First-principles data

compound	system	method	remark	result
Pca2₁ Hf0.5Zr0.5O2 with 6.25% Sb on cation sites, compensated by vacancies on 1.56% of O sites	zero external stress, one Hf15Zr15Sb2O63 SQS supercell, one domain, index 1 for the long axis and 3 for the polar axis, pointing along P relative to fluorite	DFT-LDA	not checked against measurements	elastic constant C44 87 GPa; elastic constant C55 90 GPa; elastic constant C66 122 GPa
amorphous InGaZnO4	one H2 molecule, at one cell's bottleneck, in a ring of 1 Ga, 1 In, 2 Zn and 4 O atoms, centred 2 Å from the nearest atom of the undisturbed glass, closest contact H to Zn 1.97 Å	PBE0-D3(BJ) on r2SCAN+rVV10 geometries	not checked against measurements; a learned potential made the glass; bonds of the glass change; for the intact gas, which may also react with the glass	permeation energy barrier ΔE_perm (top of the easiest pathway through the glass, with the free gas as zero) 1.63 eV; migration barrier from the lowest-energy site to the highest saddle point on the most favorable path through the glass 1.43 eV
solid Fe(C7H16N3)2(tmeda) (C7H16N3 has SMILES CC(C)[N-]N=NC(C)(C)C)	molecular crystal, space group C2/c, 2 formula units per primitive cell	rev-vdW-DF2	this method missed its lab check on differences between like compounds; this functional's sublimation energies depend on the pseudopotentials	magnitude of the static lattice energy (vibrations neglected) 148.5 kJ mol⁻¹; enthalpy of sublimation at 298 K, estimated as the static sublimation energy minus 2RT 143.5 kJ mol⁻¹; negative of the intermolecular lattice energy 153.5 kJ mol⁻¹; molecular relaxation energy (gas-phase minimum minus isolated molecule at its crystal geometry) -5.0 kJ mol⁻¹
Ti self-diffusion in bulk hcp Ti	-	GGA-PBEsol	the same calculation in r2SCAN missed its lab check	migration barrier of the Ti self-interstitial 0.28 eV
Si-terminated NiSi2(111) surface with one Si atom at 1.4 Å depth replaced by Zr	-	rev-vdW-DF2	this method missed its lab check on pure metals; a host atom moved far off its site	substitutional energy of Zr at the Si site (μ_Zr and μ_Si from the pure solids) 0.38 eV; segregation energy E_seg with respect to the same type of site at a depth of 4.6 Å (negative if this site is favoured) 0.27 eV
amorphous HfO2 between TiN(001) electrodes with 5.2 more O per nm²	Hf atom (bonded to 5 O at 1.88 to 2.15 Å; bonded to the added O; 3.4 Å into the amorphous HfO2 from the electrode's outer plane) at interstitial O (4.3 Å into the amorphous HfO2 from the electrode's outer plane) in a stack	LAK ΔSCF on r2SCAN geometries	atoms' shifts narrowly missed their lab check; one small model of the interface; the stack has a lower, rebuilt form; includes a wider rearrangement of the stack; atoms move off their sites; the shift's zero is unsure by a few tenths of an eV; the frozen core made Hf's shifts 21% too large in test molecules	ΔBE(Hf 4f) vs. the defect-free a-HfO2 average at 3–5.5 Å from the metal -0.65 eV
a-SiO2 terminated by OH at an areal density of 4.1 nm⁻²	band of the rock of CH3 bonded to C (mixed with the C-C stretch of CH3 bonded to C; rock of CH3 bonded to N; the lower in wavenumber of 2 such; 2 modes per cell) at the reacting site after the step O-H* + O-Hf(NEtMe)3* → (O)2Hf(NEtMe)2* + HNEtMe (earlier: Hf(NEtMe)4 binds at O-H and loses NEtMe as HNEtMe), computational cell 1.5 nm² in area	rev-vdW-DF2	not checked against measurements; one small patch, and a learned potential made the glass; the product may have lower forms	infrared intensity I⊥ (per cell, field perpendicular to the surface plane) 40 km/mol
an N dangling bond (backed by three Ga) near the interface of Si3N4 on the polar faces of Al0.25Ga0.75N	0.9 Å into the Al0.25Ga0.75N from interface 2, the N face, (000-1), of Al0.25Ga0.75N against Si3N4, total charge 0, reaction: N-H + H′2 → N-H′ + HH′	HSE	one path at one site in one model; an end point may not be fully relaxed; more than one step, with one saddle converged; not checked against measurements	transition-state energy relative to the isolated neutral passivated site and gas-phase H2 1.72 eV